Formula; Space group; Functional; Result
Sc₅Bi₄Te; I4/m, No. 87; r2SCAN+rVV10; "surface energy γ of the lowest-energy face in its most stable termination 0.62 J m⁻²; work function Φ for the most stable facet and termination 3.87 eV"
Ni₅SbTe₂; I4/mmm, No. 139; DFT-PBEsol; "surface energy γ of the lowest-energy face in its most stable termination 0.14 J m⁻²; work function Φ for the most stable facet and termination 4.20 eV"
ScHf₆N; C2/c, No. 15; DFT-r2SCAN; surface energy γ of the lowest-energy face in its most stable termination 1.73 J m⁻²
Sc₃SnB; Pm3̄m, No. 221; DFT-r2SCAN; "surface energy γ of the lowest-energy face in its most stable termination 1.02 J m⁻²; work function Φ for the most stable facet and termination 3.79 eV"
cubic perovskite SrNbO₃; -; DFT-r2SCAN; "surface energy γ of the lowest-energy face in its most stable termination 0.67 J m⁻²; work function Φ for the most stable facet and termination 2.35 eV"
PaTc₂Ga; Fm3̄m, No. 225; DFT-r2SCAN; surface energy γ of the lowest-energy face in its most stable termination 1.36 J m⁻²
AlB2; P6/mmm; r2SCAN+rVV10; surface energy γ of the lowest-energy face in its most stable termination 1.32 J m⁻²
Y₂InSn₃; Cmmm, No. 65; r2SCAN+rVV10; surface energy γ of the lowest-energy face in its most stable termination 0.92 J m⁻²
CaLa₂C; P3̄m1, No. 164; DFT-r2SCAN; surface energy γ of the lowest-energy face in its most stable termination 0.48 J m⁻²
Y₆FeSb₂; P6̄2m, No. 189; r2SCAN+rVV10; "surface energy γ of the lowest-energy face in its most stable termination 1.05 J m⁻²; work function Φ for the most stable facet and termination 3.13 eV"
Ti3TaAl2C2; P3m1; DFT-r2SCAN; surface energy γ of the lowest-energy face in its most stable termination 2.53 J m⁻²
CuSbSe; C2/m; r2SCAN+rVV10; surface energy γ of the lowest-energy face in its most stable termination 0.19 J m⁻²
YAgSb₂; P4/nmm, No. 129; DFT-r2SCAN; surface energy γ of the lowest-energy face in its most stable termination 0.64 J m⁻²
Ti₃Al₇; C2/m, No. 12; DFT-r2SCAN; "surface energy γ of the lowest-energy face in its most stable termination 1.42 J m⁻²; work function Φ for the most stable facet and termination 4.40 eV"
Mn₃Fe; Pmmm, No. 47; DFT-r2SCAN; "surface energy γ of the lowest-energy face in its most stable termination 1.76 J m⁻²; work function Φ for the most stable facet and termination 4.45 eV"
Ag₇Sn; Fm3̄m, No. 225; r2SCAN+rVV10; surface energy γ of the lowest-energy face in its most stable termination 0.83 J m⁻²
YAgSi; P-62m; DFT-r2SCAN; surface energy γ of the lowest-energy face in its most stable termination 1.33 J m⁻²
BaThCd4; P6/mmm; DFT-r2SCAN; surface energy γ of the lowest-energy face in its most stable termination 0.44 J m⁻²
LaIn₂Bi; P4/mmm, No. 123; DFT-r2SCAN; "surface energy γ of the lowest-energy face in its most stable termination 0.39 J m⁻²; work function Φ for the most stable facet and termination 4.05 eV"
MnFe₂Ge₃; Cmmm, No. 65; DFT-r2SCAN; "surface energy γ of the lowest-energy face in its most stable termination 0.94 J m⁻²; work function Φ for the most stable facet and termination 4.98 eV"
Sc₂CuSi; P2₁/m, No. 11; DFT-r2SCAN; surface energy γ of the lowest-energy face in its most stable termination 1.21 J m⁻²
Ti₃PdAl₄; P4/mmm, No. 123; DFT-r2SCAN; "surface energy γ of the lowest-energy face in its most stable termination 1.69 J m⁻²; work function Φ for the most stable facet and termination 4.59 eV"
Sc₃S₄; I4/mmm, No. 139; DFT-r2SCAN; "surface energy γ of the lowest-energy face in its most stable termination 0.52 J m⁻²; work function Φ for the most stable facet and termination 3.70 eV"
TiTa₆W₅; Immm, No. 71; r2SCAN+rVV10; "surface energy γ of the lowest-energy face in its most stable termination 2.82 J m⁻²; work function Φ for the most stable facet and termination 4.77 eV"
Zr₄FeN₂; Cmcm, No. 63; DFT-r2SCAN; surface energy γ of the lowest-energy face in its most stable termination 1.85 J m⁻²
Y₄Pd₃Si; Pmm2, No. 25; r2SCAN+rVV10; surface energy γ of the lowest-energy face in its most stable termination 1.30 J m⁻²
Zr₅Sn₃C; P6₃/mcm, No. 193; DFT-PBEsol; "surface energy γ of the lowest-energy face in its most stable termination 1.51 J m⁻²; work function Φ for the most stable facet and termination 4.32 eV"
MgAl₂Ge₂; P3̄m1, No. 164; DFT-r2SCAN; "surface energy γ of the lowest-energy face in its most stable termination 0.64 J m⁻²; work function Φ for the most stable facet and termination 2.85 eV"
CuAl2-type iron distannide; -; DFT-r2SCAN; "surface energy γ of the lowest-energy face in its most stable termination 0.76 J m⁻²; work function Φ for the most stable facet and termination 4.28 eV"
Sc₄Pt₃Ga; R3m, No. 160; DFT-r2SCAN; "surface energy γ of the lowest-energy face in its most stable termination 1.28 J m⁻²; work function Φ for the most stable facet and termination 3.63 eV"
Y₅Al₃C₄; P4/mbm, No. 127; r2SCAN+rVV10; "surface energy γ of the lowest-energy face in its most stable termination 1.27 J m⁻²; work function Φ for the most stable facet and termination 3.16 eV"
HfRu₃B; Pm3̄m, No. 221; DFT-r2SCAN; "surface energy γ of the lowest-energy face in its most stable termination 2.30 J m⁻²; work function Φ for the most stable facet and termination 2.57 eV"